SOGGA gives a (100) slab of MgAgCu2 (about 10 Å thick ({110} on the underlying tetragonal axes), with Au for the outermost Ag) a density of states within about 0.2 eV of the Fermi level of 0.388 states/eV per atom.
PBEsol predicts that the (11-20) surface of Co2PtNiCu4 (space group P3m1) (3.8 Å film) has a density of states within about 0.2 eV of the Fermi level of 0.987 states/eV per atom, a spin polarisation near the Fermi level of -56.33 % and a largest spin moment on one atom of 1.935 μB.
AM05 predicts that tetragonal SrCa2Al (space group No. 99) has a density of states within about 0.2 eV of the Fermi level of 0.831 states/eV per atom and a mean Fermi velocity of 3.812 10⁵ m/s.
OFR2 predicts that a (0001)-oriented rhombohedral La2Pd6P surface (space group No. 166) (17.0 Å film) has a density of states within about 0.2 eV of the Fermi level of 0.496 states/eV per atom.
vdW-DF predicts that MoIr8 (space group I4/mmm) has a density of states within about 0.2 eV of the Fermi level of 0.791 states/eV per atom.
optB88-vdW predicts that the (110) surface of HfNbMnCo (space group F-43m) (4.3 Å film) has a density of states within about 0.2 eV of the Fermi level of 1.157 states/eV per atom, a spin polarisation near the Fermi level of -25.74 % and a largest spin moment on one atom of 1.991 μB.
r2SCAN predicts that a (10-10)-oriented hexagonal ScPtNiGa surface (space group No. 186) (7.2 Å film) has a density of states within about 0.2 eV of the Fermi level of 0.544 states/eV per atom.
PBEsol gives the (10-10) surface of Mg3Y3CuGe2 (space group P-62m) (12.4 Å film) a density of states within about 0.2 eV of the Fermi level of 0.509 states/eV per atom.